Calculations on Ca on the Zr site in monoclinic ZrO₂ with DD-RSH-CAM yield a (0/2-) CTL above the VBM of 1.96 eV and a (0/2-) CTL below the CBM of 4.33 eV.
Calculations on an isolated neutral Ar–V atom pair (lowest electronic state found) with scalar-relativistic r2SCAN yield a relative energy E_rel of the second-lowest vs. the lowest electronic configuration found at 2.6 Å of 0.19 eV and a relative energy E_rel of the second-lowest vs. the lowest electronic configuration found at 2.8 Å of 0.13 eV.
With optB88-vdW//rev-vdW-DF2, we obtain for OH adsorbed on Si/Ti-terminated Ti₅Si₃(0001) (1.44 nm² cell) (remark: not checked against measurements; its magnetic state may differ from rev-vdW-DF2's) a mean formation energy per adsorbate at 4.2 per nm², against H₂O(g) and H₂(g) of -1.84 eV and a mean formation energy per adsorbate at 6.3 per nm², against H₂O(g) and H₂(g) of -1.58 eV.
With GGA-PBEsol, we obtain for wurtzite AlN with 8.33% Li and 16.7% Ti on the cation sublattice (stress-free, one quasi-random Al36Ti8Li4N48 cell) (remark: the same calculation in r2SCAN+rVV10 missed its lab check) a piezoelectric coupling coefficient kt^2 of 14.8 %.
With ωB97M-V//ωB97X-D3(BJ), we obtain for the dissociative (e,2e) reaction of gas-phase HfHCl₃ leading to neutral HfCl₃ and the H⁺ ion (remark: not checked against measurements) a thermochemical onset at 0 K of 16.73 eV.
With transition-state theory on rev-vdW-DF2//r2SCAN+rVV10, we obtain for the ligand transfer F* + TiCl4 → Cl* + TiFCl3, which hands Cl to a top Hf atom (originally bonded to 5 F and 1 O) on amorphous HfO₂ with 6.7 F/nm² (1.19 nm² cell) (remark: r2SCAN+rVV10 missed its lab check on barriers; a higher saddle may lie on the way; a lower path may exist; much of the barrier may be the way back from a partly reacted state; one patch of a glass that a learned potential made; the barrier may be largely the molecule's release from another site; the products lie above the transition state; the surface is metastable, as it has a lower form; this method's largest rise lies between other states) a lg(r/s⁻¹) per free surface site at 150 °C, starting from the gas at a pressure of 1 Torr of 2.7, a lg(r/s⁻¹) per free surface site at 250 °C, starting from the gas at a pressure of 1 Torr of 2.4 and a lg(r/s⁻¹) per free surface site at 350 °C, starting from the gas at a pressure of 1 Torr of 2.2.
With rev-vdW-DF2, we obtain for Al(CH₂CHCH₂)(CH₃)₂* dissociation into Al(CH₂CHCH₂)(CH₃)* and CH₃* on the Al/Co-terminated CoAl(110) surface (remark: this method puts whole depositions too far uphill; a bond is so stretched that an adsorbate may be little more than its pieces) a reaction energy with each species adsorbed separately of -0.48 eV.
With r²SCAN, we obtain for W on the In site in InGaZnO₄ [P2/m, No. 10] (with its cations ordered, in its lowest form at each charge) (remark: the supercell may bias an open shell's anisotropy; not checked against measurements) a lowest principal value of the force dipole tensor at defect charge q = +1, Fermi level at the top of the valence band (positive when it dilates the crystal) of -5.0 eV, a middle of the three eigenvalues of the elastic dipole P, charge state q = +1, Fermi level pinned at the VBM, P > 0 for expansion of -0.8 eV and a largest eigenvalue of the defect force-dipole tensor at charge +1, with the Fermi level at the valence band edge (positive when the defect expands the lattice) of 2.7 eV.
With harmonic transition-state theory on r2SCAN+rVV10//rev-vdW-DF2, we obtain for the elementary step SiH₂N(C(CH₃)(NCH₃))(CH₃)* → SiH₂* + Me-amd* on the silicon-terminated (111) surface of CoSi₂ (Me-amd: N,N'-dimethylacetamidinate) (remark: the same calculation in rev-vdW-DF2 missed its lab check on barriers) a log10(k1/s⁻¹), forward step, T = 200 °C of 5.5, a log10(k1/s⁻¹), forward step, T = 300 °C of 6.7, a log10(k1/s⁻¹), forward step, T = 400 °C of 7.6 and a log10 kb (s⁻¹ per site, unit coverages) at 300 °C of 7.0.
Calculations on gaseous Fe(CO)4 (name: tetracarbonyliron) with binary-encounter-Bethe (BEB) theory on Hartree-Fock orbitals with an ωB97M-V threshold (remark: not checked against measurements; Hartree-Fock's electronic state may differ from DFT's; a ground state's spin is unsure) yield a Maxwell-averaged electron ionisation rate coefficient ⟨σv⟩ at Te = 2 eV of 3.6e-16 m³/s, a Maxwell-averaged electron ionisation rate coefficient ⟨σv⟩ at Te = 3 eV of 2.1e-15 m³/s, a Maxwell-averaged electron ionisation rate coefficient ⟨σv⟩ at Te = 5 eV of 1.2e-14 m³/s and a Maxwell-averaged electron ionisation rate coefficient ⟨σv⟩ at Te = 10 eV of 6.5e-14 m³/s.
With PBEsol on HSE06 geometries, we obtain for a B–N defect pair (B_Ga–Nᵢ) in wurtzite GaN [P6₃mc, No. 186] (charge +1, spin 1, about Cs symmetry, nucleus: B with 4 N at 1.60 to 1.65 Å, part of the defect, 1.61 Å from the atom with the most spin) an a_iso(¹¹B) of 16.6 MHz, a ¹¹B anisotropic hyperfine constant b (A∥ = a + 2b) of 4.81 MHz, a ¹¹B quadrupolar coupling constant CQ of 0.88 MHz and a spin density integrated over the atom's Voronoi cell of 0.059 electrons.
With HSE06 on r2SCAN+rVV10 geometries, we obtain for SrTiO₃ (perovskite, 8 f.u. cell, 6 Hf in place of Ti) (one quasi-random cell, stress-free) (remark: not checked against measurements) an energy with respect to 0.25 SrTiO₃ + 0.75 SrHfO₃ in their perovskite phases of 50.7 meV per formula unit.
Calculations on the gas-phase reaction [BaMe2]2 → 2 BaMe2 with a collision-limit estimate on ωB97M-V//PBE0-D3(BJ) (remark: not checked against measurements) yield an upper limit of log10 k∞ (k∞ in s⁻¹) at 200 °C of -2.4, an upper limit of log10 k∞ (k∞ in s⁻¹) at 300 °C of 1.4 and an upper limit of log10 k∞ (k∞ in s⁻¹) at 400 °C of 4.1.
Calculations on ethanol adsorbed on amorphous TiO₂ with 4.1 OH/nm² (1.46 nm² cell) with transition-state theory on HSE06-D3(BJ)//r2SCAN+rVV10 (remark: not checked against measurements; one patch of a glass that a learned potential made) yield an Arrhenius Ea for molecular desorption at 250 °C of 1.07 eV, a log10 k_des (k_des in s⁻¹) for desorption of the intact molecule at 150 °C of 4.9, a log10 k_des (k_des in s⁻¹) for desorption of the intact molecule at 250 °C of 7.4, a log10 k_des (k_des in s⁻¹) for desorption of the intact molecule at 350 °C of 9.0 and a log10 k_des (k_des in s⁻¹) for desorption of the intact molecule at 450 °C of 10.2.
Calculations on B-doped m-Hf₀.₅Zr₀.₅O₂ (P21/c), 6.25 cat% B, with 1.56% compensating O vacancies (stress-free, one quasi-random Hf15Zr15B2O63 cell) with LDA yield a mean strain-clamped static permittivity, electronic plus ionic of 17.5, a smallest principal component of the clamped static dielectric tensor of 15.0, an intermediate principal value of the clamped static dielectric tensor of 18.1 and a largest principal low-frequency dielectric constant, clamped (fixed strain) of 19.3.
Calculations on a Hf vacancy in Hf₂Si [I4/mcm, No. 140] with r2SCAN + defect scattering theory (remark: not checked against measurements) yield a direction-averaged residual resistivity per atomic percent in the dilute limit of 97.9 μΩ cm per at.%, a Δρ0,a/c in the dilute limit of 129 μΩ cm per at.% and a c-axis residual resistivity per atomic percent in the dilute limit of 35.6 μΩ cm per at.%.
Calculations on the gas-phase dissociative ionization e⁻ + mmp → Me2CO + CH2OMe⁺ + 2 e⁻ (parent molecule: 1-methoxy-2-methyl-2-propoxyl radical) with B2GP-PLYP-D3(BJ)//ωB97X-D3(BJ) (remark: not checked against measurements) yield a thermochemical onset at 0 K of 6.79 eV.
With RPBE//rev-vdW-DF2, we obtain for HCl adsorbed on Al/Ir-terminated IrAl(110) (remark: the same calculation in rev-vdW-DF2 missed its lab check) a surface binding energy of the adsorbate, Eb (negative if bound) of -0.02 eV.
Calculations on SiHN(C(CH3)(NCH(CH3)2))(CH(CH3)2) adsorbed on Cu(111) with rev-vdW-DF2 yield a silicon–hydrogen bond length in the adsorbate of 1.58 Å.
With LDA, we obtain for perovskite-type BaTiO₃ ((001) film at +3% biaxial strain, space group Amm2, pseudocubic axes a ≤ b) (remark: not checked against measurements) an average Ti polar off-centering along a of 0.161 Å, a site-averaged Ti polar displacement δb of 0.161 Å and a mean Ti polar displacement ⟨uc⟩ of 0.000 Å.
With LAK on r2SCAN geometries, we obtain for silicon-doped InP (F-43m) with a dopant concentration of 6.1×10²⁰ atoms/cm³ (3.12% of the indium replaced) (periodic array of neutral dopants, at the undoped r2SCAN+rVV10 lattice, no spin-orbit coupling) (remark: the same calculation in HSE06 missed its lab check) a BM shift (undoped host, RBA, same electron density n) of 0.891 eV, a m*_opt (undoped host, rigid bands, same electron concentration) of 0.293 m0 and a rigid-band unscreened plasma energy of the pristine host at equal electron density of 1.70 eV.
Calculations on the reaction Ge2H6(g) + H* → GeH3* + GeH4(g) (exchange with a surface group; the molecule's Ge atom gives one of its own H atoms to the leaving group, and takes the surface's) at a surface Si atom on H/Si(001)-(2×1) with ε∥ = −1.5% (2.29 nm² cell) with transition-state theory on rev-vdW-DF2//r2SCAN+rVV10 (remark: not checked against measurements) yield a log10[k(800 °C)/s⁻¹], starting from the adsorbed state of 6.0.
With HSE, we obtain for interstitial Mg (Mgᵢ) diffusion in zinc-blende GaAs [F4̄3m, No. 216] (path: the lowest for long-range travel, charge +2) a diffusion barrier of 0.86 eV.
Calculations on an isolated pair of neutral Zn and Zr atoms (lowest electronic state found, spin-unrestricted) with scalar-relativistic LDA (remark: unlike r2SCAN's) yield a N↑ − N↓ at 1.4 Å separation of 2 and a N↑ − N↓ at 1.5 Å separation of 0.00.